Calculated properties

With r2SCAN, we obtain for the 11 O atoms (those within 4 Å of the defect) at interstitial H (charge -1; as H on metal; nearest metals In at 1.7 Å, In at 2.5 Å, In at 3.1 Å, In at 3.3 Å and In at 3.4 Å) in amorphous oxide of In and Zn in the atomic ratio 5:1 (remark: not checked against measurements; a learned potential made the glass; usually not the lowest form at this charge; includes a lasting rearrangement of the glass; without the cell's charged background, about 0.2 eV higher per unit of positive charge) an average defect-induced change in the initial-state O 1s binding energy of the same atoms of -0.05 eV.